{"formula": "amorphous InGaZnO4", "case": "O atom (of a hydroxyl; neighbours Ga at 1.87 Å (which has 4 O), In at 2.21 Å (6 O); H at 0.991 Å; 0.99 Å from the defect) at interstitial H (charge +1; as a hydroxyl; nearest metals Ga at 2.4 Å, Ga at 2.5 Å, In at 2.5 Å, In at 2.6 Å and Zn at 3.3 Å), 1 eV broadening, energy scale calibrated to ZnO's measured peak", "xc": "r²SCAN with half a core hole", "remark": "not checked against measurements; a learned potential made the glass", "O K-edge absorption intensity at the top of peak 1 of 2 (as a cross section) [Mb]": 0.88, "cross section at the 2nd of 2 maxima in the O K-edge NEXAFS [Mb]": 1.39}